DFT results

Calculations on Mg2NCl (space group R-3m) with PET-OMat-S (machine-learned potential) yield a lowest zone-center optical phonon frequency (negative if imaginary) of 79.56 cm⁻¹.

With r2SCAN, we obtain for dilead trioxide (Pb2O3) (space group P2_1/c) a computed direct gap Eg,dir of 1.500 eV.

Calculations on GaSeS (space group Pmna) with PET-MAD-S 1.6 (machine-learned potential) (remark: without LO-TO splitting) yield a highest-frequency Γ mode without LO–TO splitting of 401 cm⁻¹.

Calculations on indium nitride (In2N) (space group P6_3mc) with r2SCAN yield a mean density of states in a window of roughly ±0.2 eV centred on EF of 0.220 states/eV per atom.